{"compound": "Ge4Se3S", "space_group": "Pmn21", "system": "(100) surface, ending in Ge2SeS over Ge2Se2, from the bulk band edges", "method": "DFT-r2SCAN", "conduction band minimum below the vacuum level [eV]": 3.60}
{"compound": "hexagonal La3ZnAlS7(10-10) slab", "space_group": "P63", "system": "outermost layer half a plane of Zn, subsurface S, from the bulk band edges", "method": "DFT-HSE06", "conduction band minimum below the vacuum level [eV]": 2.80}
{"compound": "hexagonal RbCd(CO3)F(10-10) slab", "space_group": "P-6m2", "system": "outermost layer Rb, subsurface 2 O, from the bulk band edges", "method": "DFT-r2SCAN", "conduction band minimum below the vacuum level [eV]": 1.41}
{"compound": "Zn2SeS", "space_group": "P3m1", "system": "(11-20) surface, ending in Zn2SeS over Zn2SeS, from the bulk band edges", "method": "DFT-HSE06", "conduction band minimum below the vacuum level [eV]": 3.63}